{"formula": "MoCr7", "sg": "R-3m", "case": "(01-11) surface, no spin", "xc": "r2SCAN meta-GGA", "electron work function [eV]": 4.17}
{"formula": "Tl3BiTe", "sg": "P21/m, No. 11", "xc": "r2SCAN meta-GGA", "D_calc [g/cm³]": 8.86, "signed distance to the hull of all other phases (positive above) [meV per atom]": 24, "cohesive energy [eV per atom]": 2.36, "N(EF) [per eV per atom]": 0.04}
{"formula": "(0001) C14 SrMg2 surface", "xc": "r2SCAN meta-GGA", "surface formation energy [J/m²]": 0.68}
{"formula": "fluorite-type CoSi2", "sg": "Fm-3m", "case": "(110) surface, no spin", "xc": "GGA-PBEsol", "electron work function [eV]": 4.95, "lab value": "CoSi2 (Fm-3m): work function 4.4 eV"}
{"formula": "Mg2GeS4", "sg": "Pnma, No. 62", "xc": "HSE06 hybrid DFT", "calculated minimum direct band gap [eV]": 3.61, "calculated band-gap energy (incl. SOC) [eV]": 3.49}
{"formula": "Ba4Y2O7", "sg": "P21/c, No. 14", "xc": "HSE06 hybrid DFT", "calculated E_gap [eV]": 4.54}
{"formula": "CaV5O7", "sg": "P21, No. 4", "xc": "r2SCAN+U", "net spin moment [μB per atom]": 0.00}
{"formula": "wolframite-type MnMoO4", "sg": "P2/c", "xc": "r2SCAN+U", "lowest formation energy of an AB + BA antisite defect pair [eV]": 2.39}
{"formula": "(211) MgZnSn2As4 surface", "sg": "I-4, No. 82", "xc": "r2SCAN meta-GGA", "surface formation energy [J/m²]": 0.69}
{"formula": "(011) ThRu2B2 surface", "sg": "Fddd, No. 70", "xc": "GGA-PBEsol", "electron work function [eV]": 3.15}
{"formula": "PbSc2I2", "sg": "R-3m", "xc": "HSE06 hybrid DFT", "calculated minimum direct band gap [eV]": 1.04}
{"formula": "ZnHfN2", "sg": "P3m1, No. 156", "xc": "evGW0 from r2SCAN", "minimum vertical QP gap in eigenvalue-only self-consistent GW with fixed W (evGW0) [eV]": 3.79}
{"formula": "cinnabar-type HgTe", "xc": "DD-r2SCANH with spin-orbit coupling", "DD-r2SCANH minimum direct gap minus fundamental gap [eV]": 0.06}
{"formula": "Pd2Sc2O7", "sg": "Fd-3m, No. 227", "case": "spin polarization neglected", "xc": "HSE06 hybrid DFT", "average volume per atom [Å^3/atom]": 10.6}
{"formula": "CdGa4Sb4Se", "sg": "Cm, No. 8", "xc": "r2SCAN+rVV10", "net spin moment [μB per atom]": 0.00}
{"formula": "CsRu2S2", "sg": "I4/mmm", "xc": "r2SCAN meta-GGA", "net spin moment [μB per atom]": 0.00}